Calculated properties

| Formula | Symmetry | System | Method | Remark | Result | measured |
|---|---|---|---|---|---|---|
| cubic intermetallic Nb$_{3}$Au | Pm$\bar{3}$n, no. 223 | under biaxial strain of +1.5% in the (111) plane | DFT (PBEsol) | - | density of states within about 0.2 eV of the Fermi level 1.389 states/eV per atom; energy relative to the unstrained cell 5.057 meV/atom; mean in-plane stress, positive in tension 3.179 GPa | - |
| orthorhombic Ti$_{3}$Sn | - | - | HSE06 hybrid DFT | - | density of states within about 0.2 eV of the Fermi level 0.774 states/eV per atom | - |
| trigonal zirconium hafnium niobium nitride (ZrHfNbN$_{3}$) | P3m1, no. 156 | - | HSE12s | - | density of states within about 0.2 eV of the Fermi level 0.275 states/eV per atom | - |
| cubic niobium aluminum carbide (Nb$_{3}$AlC) | Pm$\bar{3}$m, no. 221 | - | OFR2 | - | density of states within about 0.2 eV of the Fermi level 1.314 states/eV per atom | - |
| Ti3Pt4 | I4/mmm | +1.6% uniaxial strain along [100] | LDA (VWN) | - | density of states within about 0.2 eV of the Fermi level 0.784 states/eV per atom | - |
| hexagonal intermetallic SrPdAg$_{4}$ | P$\bar{6}$m2, no. 187 | under biaxial strain of -3% in the (10$\bar{1}$0) plane | DFT (PBEsol) | - | density of states within about 0.2 eV of the Fermi level 0.279 states/eV per atom; energy relative to the unstrained cell 18.84 meV/atom; mean in-plane stress, positive in tension -4.960 GPa | - |
| tetragonal palladium silicide (Pd$_{2}$Si) | P4/nmm, no. 129 | - | DFT (PBEsol) | - | density of states within about 0.2 eV of the Fermi level 0.136 states/eV per atom; shear modulus (Hill average) 59.56 GPa; Young's modulus (Hill average) 161.8 GPa; elastic constant C11 229.5 GPa; elastic constant C12 173.8 GPa; elastic constant C13 140.3 GPa | - |
| orthorhombic Ge$_{3}$Si$_{3}$C$_{2}$ | Pmm2, no. 25 | at 3 GPa | DFT-LDA | - | density of states within about 0.2 eV of the Fermi level 0.083 states/eV per atom | - |
| tetragonal Nb$_{2}$Hf$_{2}$GeSi | P4mm, no. 99 | - | HSE06 hybrid DFT | - | density of states within about 0.2 eV of the Fermi level 0.527 states/eV per atom | - |
| tetragonal intermetallic CuRh$_{2}$Zn | I$\bar{4}$m2, no. 119 | lattice parameters set to IrRh$_{2}$Zn values | LAK | - | density of states within about 0.2 eV of the Fermi level 0.564 states/eV per atom; mean Fermi velocity 3.235 10⁵ m/s; spin polarisation near the Fermi level -28.42 %; largest spin moment on one atom 0.699 μB | - |
| tetragonal intermetallic CaScPt$_{2}$Zn | I$\bar{4}$m2, no. 119 | - | BEEF-vdW | - | density of states within about 0.2 eV of the Fermi level 0.503 states/eV per atom | - |
| tetragonal intermetallic PtAg$_{3}$Zn$_{4}$ | P4/mmm, no. 123 | - | HISS+SOC | - | density of states within about 0.2 eV of the Fermi level 0.211 states/eV per atom | - |
| orthorhombic thallium indium sulfide (TlInS) | Cmcm, no. 63 | under biaxial strain of -2.4% in the (001) plane, other dimensions fixed | MVS | - | density of states within about 0.2 eV of the Fermi level 0.140 states/eV per atom | - |
| orthorhombic intermetallic W$_{2}$AuPd$_{3}$ | Pmm2, no. 25 | - | r²SCAN+D3(BJ)+SOC | - | density of states within about 0.2 eV of the Fermi level 0.501 states/eV per atom | - |
| W2RuN | P-6m2 | - | HSE06 hybrid DFT | - | density of states within about 0.2 eV of the Fermi level 0.389 states/eV per atom; mean Fermi velocity 5.143 10⁵ m/s; shear modulus (Hill average) 159.6 GPa; Young's modulus (Hill average) 419.0 GPa; elastic constant C11 537.8 GPa; elastic constant C12 317.2 GPa | - |
| tetragonal intermetallic Hf$_{2}$RhAu$_{3}$ | P4mm, no. 99 | [110] axis strained uniaxially by +1% | DFT (PBEsol) | - | density of states within about 0.2 eV of the Fermi level 0.442 states/eV per atom; energy relative to the unstrained cell 1.417 meV/atom; uniaxial stress, positive in tension 2.634 GPa | - |
| infinite-layer CaCuO$_{2}$ | - | - | r2SCAN meta-GGA | - | density of states within about 0.2 eV of the Fermi level 0.172 states/eV per atom; mean Fermi velocity 6.819 10⁵ m/s; Drude plasma energy (mean over directions) 4.354 eV; Drude plasma energy (in the basal plane) 5.317 eV; Drude plasma energy (along c) 0.584 eV; resistivity times mean free path, ρλ (mean over directions) 18.52 10⁻¹⁶ Ω m² | - |
| orthorhombic intermetallic Hf$_{2}$AuNi | Amm2, no. 38 | - | r2SCAN meta-GGA | - | density of states within about 0.2 eV of the Fermi level 0.765 states/eV per atom; mean Fermi velocity 2.954 10⁵ m/s; Drude plasma energy (mean over directions) 3.524 eV; resistivity times mean free path, ρλ (mean over directions) 14.39 10⁻¹⁶ Ω m² | - |
| rhombohedral niobium aluminum carbide (Nb$_{2}$AlC) | R3m, no. 160 | - | DFT (PBEsol) | - | density of states within about 0.2 eV of the Fermi level 0.387 states/eV per atom; mean Fermi velocity 4.873 10⁵ m/s | - |
| tetragonal intermetallic ZrCuAg | I4mm, no. 107 | lattice parameters set to ZrPdAg values | HSE06 hybrid DFT | - | density of states within about 0.2 eV of the Fermi level 0.257 states/eV per atom; mean Fermi velocity 2.718 10⁵ m/s | - |
| orthorhombic PbSi$_{4}$C | Imm2, no. 44 | [010] axis strained uniaxially by -2.4% | DFT-LDA | - | density of states within about 0.2 eV of the Fermi level 0.280 states/eV per atom; energy relative to the unstrained cell 4.410 meV/atom; uniaxial stress, positive in tension -3.105 GPa | - |
| cubic intermetallic HfMnAuRh | F$\bar{4}$3m, no. 216 | - | SCAN | - | density of states within about 0.2 eV of the Fermi level 0.545 states/eV per atom; mean Fermi velocity 6.385 10⁵ m/s; spin polarisation near the Fermi level -12.82 %; largest spin moment on one atom 4.175 μB | - |
| hexagonal strontium silver antimonide (SrAgSb) | P$\bar{6}$m2, no. 187 | - | DFT-LDA | - | density of states within about 0.2 eV of the Fermi level 0.243 states/eV per atom; mean Fermi velocity 3.992 10⁵ m/s; shear modulus (Hill average) 28.74 GPa; Young's modulus (Hill average) 73.45 GPa; elastic constant C11 127.8 GPa; elastic constant C12 61.23 GPa | - |
| TiVRu2N2 | Imm2 | - | HSE06 hybrid DFT | - | density of states within about 0.2 eV of the Fermi level 0.386 states/eV per atom | - |
| tetragonal Rh | I4/mmm, no. 139 | - | DFT-LDA | - | density of states within about 0.2 eV of the Fermi level 1.463 states/eV per atom; mean Fermi velocity 5.317 10⁵ m/s | - |
| trigonal CV$_{2}$ | P$\bar{3}$m1, no. 164 | - | DFT-LDA | - | density of states within about 0.2 eV of the Fermi level 0.563 states/eV per atom | - |
| rhombohedral intermetallic PtMn | R$\bar{3}$m, no. 166 | - | r²SCAN+rVV10 | not the ground state; doubtful | density of states within about 0.2 eV of the Fermi level 1.220 states/eV per atom; mean Fermi velocity 3.422 10⁵ m/s | - |
| Heusler Co$_{2}$MnGa | Fm$\bar{3}$m, no. 225 | - | r²SCAN+SOC | - | density of states within about 0.2 eV of the Fermi level 0.690 states/eV per atom; largest spin moment on one atom 3.038 μB; largest orbital moment on one atom, in size 0.013 μB | ordered moment = 3 μB (L21, for Mn) |
| VO | P4/nmm | +1.5% shear strain between [100] and [001] | HSEsol | - | density of states within about 0.2 eV of the Fermi level 0.426 states/eV per atom; mean Fermi velocity 4.215 10⁵ m/s; energy relative to the unstrained cell -3.118 meV/atom; shear stress -7.449 GPa | - |
| BaCa2LaNi | P4/mmm | - | DFT (PBEsol) | - | density of states within about 0.2 eV of the Fermi level 0.960 states/eV per atom; shear modulus (Hill average) 15.63 GPa; Young's modulus (Hill average) 39.34 GPa; elastic constant C11 48.35 GPa; elastic constant C12 10.06 GPa; elastic constant C13 17.22 GPa | - |
| monoclinic Pb$_{3}$ZnSeTe$_{3}$ | Pm, no. 6 | lattice parameters set to Hg$_{3}$ZnSeTe$_{3}$ values | DFT (PBEsol) | - | density of states within about 0.2 eV of the Fermi level 0.214 states/eV per atom | - |
| La2NiAg | P4/mmm | - | rSCAN | - | density of states within about 0.2 eV of the Fermi level 1.038 states/eV per atom; mean Fermi velocity 3.826 10⁵ m/s | - |